DFT results

Ba2BC2N2(CN) (Cm) by r²SCAN => average volume per atom 19.1 Å³ per atom
tetragonal iron zinc phosphide Fe5Zn2P (I4/mcm) by r²SCAN => average volume per atom 12.4 Å³ per atom
rhombohedral Sb2PoTe2 (R-3m) by r²SCAN+D4 => average volume per atom 33.8 Å³ per atom
rhombohedral InPaB2O6 (R-3) by r²SCAN => average volume per atom 14.8 Å³ per atom
NdMo2SiC (Cmcm) by GGA-PBE => average volume per atom 16.9 Å³ per atom
tetragonal FeAg2GeSe4 (I-42m) by r²SCAN => average volume per atom 24.8 Å³ per atom
tetragonal LaTeCl (P4/nmm) by GGA-PBE => average volume per atom 28.9 Å³ per atom
trigonal FePb3Sb8O24 (P-31m) by r²SCAN+U+rVV10 => average volume per atom 13.8 Å³ per atom